Simulation summary

Calculations on a sheet of Sn2PtSSe5 with r2SCAN (remark: doubtful) yield an electron affinity χ of 4.73 eV. Calculations on a nanosheet of PtSe<sub>2</sub> (+1.2% biaxial strain in its plane) with revPBE yield an electron affinity χ of 4.42 eV. Calculations on a nanosheet of CdTeMoO<sub>6</sub> with r2SCAN yield an electron affinity χ of 4.74 eV. Calculations on a nanosheet of BiSb<sub>3</sub>Se<sub>3</sub>Te<sub>3</sub> (+3% uniaxial strain in its plane, at right angles to a shortest lattice vector) with LDA (remark: doubtful) yield an electron affinity χ of 5.17 eV. With LDA, we obtain for a nanosheet of CrPSe<sub>4</sub> (+6% biaxial strain in its plane) an electron affinity χ of 5.36 eV. Calculations on a nanosheet of SbNbC<sub>2</sub> with PBE+SOC (remark: doubtful) yield an electron affinity χ of 5.07 eV. With r2SCAN, we obtain for a nanosheet of In<sub>4</sub>TeSe<sub>2</sub>S (remark: doubtful) an electron affinity χ of 4.00 eV. With HSE06@PBE, we obtain for a nanosheet of InSe an electron affinity χ of 4.32 eV. Calculations on a nanosheet of CPH<sub>6</sub>F with PBE0@PBE (remark: doubtful) yield an electron affinity χ of 1.74 eV. Calculations on a sheet of WMoS4 (+0.75% uniaxial strain in its plane, at right angles to a shortest lattice vector) with LDA yield an electron affinity χ of 4.46 eV. With PBE, we obtain for a sheet of BN an electron affinity χ of 1.21 eV. With PBEsol, we obtain for a nanosheet of ordered W<sub>0.25</sub>Mo<sub>0.75</sub>S<sub>2</sub> an electron affinity χ of 4.12 eV. Calculations on a nanosheet of GeSe (-1% uniaxial strain in its plane, at right angles to a shortest lattice vector) with PBE yield an electron affinity χ of 3.35 eV. Calculations on a sheet of Sb4SeTe5 with RPBE yield an electron affinity χ of 4.04 eV. Calculations on a nanosheet of Sb<sub>2</sub>Te<sub>3</sub> (+1% biaxial strain in its plane) with PBE+D3(BJ) yield an electron affinity χ of 4.31 eV. Calculations on a sheet of ZnH2O2 with PBEsol yield an electron affinity χ of 1.52 eV. With PBEsol, we obtain for a nanosheet of CdPb<sub>5</sub>O<sub>6</sub> (on the lattice of CdSn5O6) (remark: doubtful) an electron affinity χ of 2.71 eV. With HSE06@PBE, we obtain for a nanosheet of MoO<sub>3</sub> (+2% biaxial strain in its plane) an electron affinity χ of 6.16 eV. With LDA, we obtain for a sheet of In6Te3SeS2 (remark: doubtful) an electron affinity χ of 4.68 eV. With HSEsol, we obtain for a nanosheet of SnBrI (on the lattice of PbBrI) (remark: doubtful) an electron affinity χ of 3.89 eV. Calculations on a nanosheet of GeSSe with HSE06 (remark: doubtful) yield an electron affinity χ of 5.61 eV. With PBE, we obtain for a nanosheet of GaTe an electron affinity χ of 3.88 eV. With PBE, we obtain for a sheet of SnGeSeTe (+0.8% uniaxial strain in its plane, at right angles to a shortest lattice vector) (remark: doubtful) an electron affinity χ of 3.23 eV. Calculations on a nanosheet of ordered WS<sub>1.5</sub>Se<sub>0.5</sub> with LDA (remark: doubtful) yield an electron affinity χ of 3.74 eV.